Calculated properties

According to HSE06, K3VO4 (space group P213) has a computed E_gap of 5.74 eV.

At the HSE06 level, LiCa2ScSe4 (space group Cmmm) shows a computed E_gap of 2.42 eV.

In the lab, SiO2 (quartz, P3121) shows a band gap of 9.0 eV (approximate). At the HSE06 level, SiO₂ (space group #33) shows a computed E_gap of 7.59 eV.

At the r2SCAN level, CuAl₂SbSe₂ (space group #36) shows a computed E_gap of 0.92 eV.

At the r2SCAN+rVV10 level, SrPbS₂ (space group #166) shows a computed E_gap of 2.12 eV.

At the HSE06 level, LiTa(BO₃)₂ (space group #148) shows a computed E_gap of 5.75 eV.

According to r2SCAN, Mg3Pd2AuH3 (space group P4/mmm) has a computed E_gap of 0.00 eV.

According to HSE06, RbK(BrO₃)₂ (space group #160) has a computed E_gap of 5.31 eV.

According to HSE06, Li₅AsSe₄Br₂ (space group #38) has a computed E_gap of 2.20 eV.

According to HSE06, NaCdP (space group #62) has a computed E_gap of 0.87 eV.

At the HSE06 level, MgZnGe₂As₄ (space group #82) shows a computed E_gap of 1.22 eV.

At the HSE06 level, CsBr4Cl (space group Cmcm) shows a computed E_gap of 3.04 eV.